Calculations on Ga₃Al₅As₃Sb₅ (R3m, No. 160) with PET-OMat-S (machine-learned potential) yield a B0 of 52 GPa.

With LAK, we obtain for TaMo₃Se₇Te (P3m1, No. 156) (remark: doubtful: it includes the strain energy of another functional's geometry) a formation energy from the elements of -0.6 eV atom⁻¹.

With PBEsol, we obtain for Ag₄Tl₄S₆TeSe (P1, No. 1) a distance from Se to its farthest first-shell neighbor of 2.675 Å.

Calculations on W₂Pd₃Pt₃ (C222, No. 21) with r2SCAN+SOC yield a calculated energy band gap of 0.0 eV.

Calculations on Pb₂TiSiO₆ (P4/mmm, No. 123) with DD-r2SCANH yield a calculated smallest valence-to-conduction band gap at the same k-point of 2.144 eV.

Calculations on GeSi5 (P3m1) with PBEsol yield an average volume per atom of 20 Å^3/atom.

Calculations on Hf₂MnPt₉ (P4/mmm, No. 123) (ferromagnetic (100) sheets with alternating magnetization) with HSE06 yield a net magnetic moment μ of 0.0 μB per atom.

With r2SCAN+rVV10, we obtain for Sn₂Pb₁₃Si (P3m1, No. 156) a DOS within ~0.4 eV of EF of 0.290 states/eV per atom.

Calculations on HfGeO₄ (Cmmm, No. 65) with PBEsol (remark: without LO-TO splitting) yield a maximum zone-center phonon frequency (no LO-TO splitting) of 800 cm^-1.

With CHGNet 0.3.0 (machine-learned potential), we obtain for L12 CrPt₃ (under biaxial strain of -3% in the (110) plane) a total energy per atom referenced to zero strain of 14.66 meV atom⁻¹ and a half-trace of the in-plane stress tensor (compression negative) of -5.593 GPa.

With r2SCAN, we obtain for MnRh (Pmma, No. 51) (remark: not the ground state; doubtful) a calculated energy band gap of 0.0 eV.

With r2SCAN, we obtain for Cu4Rh (I4/m) a DOS within ~0.2 eV of EF of 0.427 states/eV per atom.

With MS1, we obtain for Fe3Ni (P2/m) (+2% uniaxial strain along [100], other dimensions held) a net magnetic moment μ of 2.2 μB per atom.

Calculations on Co₄PdPt (Cm, No. 8) with MACE-MPA-0 (machine-learned potential) yield a GH of 91.52 GPa, a VRH Young's modulus of 237.8 GPa, an isotropic Poisson ratio (VRH) of 0.299, a longitudinal wave speed cL in a polycrystal of 5.234 km s⁻¹, a polycrystalline transverse sound velocity of 2.802 km s⁻¹ and a Debye temperature from elastic constants of 398.8 K.

Calculations on Mo₄Ir₃Ni₃ (P3m1, No. 156) with r2SCAN yield a DOS within ~0.2 eV of EF of 0.982 states/eV per atom, a spin polarization near the Fermi level of -22.01 % and a largest on-site spin moment of 0.610 μB.

With PBEsol, we obtain for NpNi2Sn2 (I4/mmm) a volumetric mass density of 10.30 g/cc, an avg. NN distance rNN of 2.637 Å, an a of 4.280 Å, a length of lattice vector c of 10.42 Å and a mean distance between the tin site and the 5 closest atoms of 2.525 Å.

With PBEsol, we obtain for CdTe (P6₃/mmc, No. 194) (pressurized to 4 GPa) a reflectance at 589 nm of 32.28 %, an optical constant n at 589 nm of 3.546, an extinction coefficient at 589 nm of 0.528, an optical constant n at 193 nm of 1.416 and an extinction coefficient at 193 nm of 2.122. Measurements on CdTe (F-43m) at ambient pressure find a refractive index of 2.6 (approximate).

With SOGGA, we obtain for HfZrIn₆ (P4/mmm, No. 123) a DOS within ~0.4 eV of EF of 0.327 states/eV per atom.

With r2SCAN+D3(BJ), we obtain for CuSn₂O₃ (P4mm, No. 99) (uniaxial [110] strain of +0.75%) an average volume per atom of 16 Å^3/atom.

Calculations on A-type Y₂O₃ with TM yield a hole eff. mass (directional harmonic avg.) of 0.905 m0.

With HSE06, we obtain for La2Y3LuO9 (P3m1) (+0.8% biaxial strain in the (10-10) plane) a length of lattice vector c of 17.94 Å, a volumetric mass density of 6.645 g/cc, an avg. NN distance rNN of 2.298 Å, a shortest O–X distance (X in the first shell) of 2.215 Å, a distance from O to its farthest first-shell neighbor of 3.189 Å and an out-of-plane strain normal to (101̄0) of -1.023 %.

With M11, we obtain for YNaSn₂S₄ (P2/m, No. 10) a calculated energy band gap of 5.4 eV.

With PBEsol, we obtain for Ca₂Cu₂ZnO₂S₂ (I4/mmm, No. 139) (+3% biaxial strain parallel to (100), zero out-of-plane strain) a CBM effective mass of 0.19 m0.

Calculations on Cd₇BeS₆Se₂ (P3m1, No. 156) (under biaxial strain of -2% in the (112̄0) plane) with PBEsol yield a hole eff. mass (directional harmonic avg.) of 0.395 m0, a total energy per atom referenced to zero strain of 5.204 meV atom⁻¹ and a half-trace of the in-plane stress tensor (compression negative) of -1.590 GPa.